Computed values

Ti3Hf in Amm2, on the lattice of Ti3Nb by HSE06 → theoretical bandgap 0.0 eV
potassium tribromide in P-1, no. 2 by GW (G₀W₀@PBE) → theoretical minimum direct band gap 3.876 eV
AgCdAlSe3 in Cm, no. 8 by r²SCAN+D3(BJ)-ATM → conduction-band effective mass 0.14 m_e
ordered Cs1.5Rb0.5LiP in Pm, no. 6 by LDA → formation energy from the elements -0.4 eV atom⁻¹
Sr2AuP in R3m, no. 160 by PET-OMAD-S (machine-learned potential) → bulk modulus K 36 GPa
stannane in C2/c, no. 15 by HSE06+D3 → theoretical minimum direct band gap 6.743 eV
ordered Hg0.25Zn0.75S0.25Te0.75 in P3m1, no. 156 by r²SCAN (remark: without LO-TO splitting) → highest phonon wavenumber at q = 0 (without LO–TO splitting) 304 cm^-1
rhombohedral double perovskite Ba2BiSbO6 by SCAN+rVV10 → theoretical minimum direct band gap 3.197 eV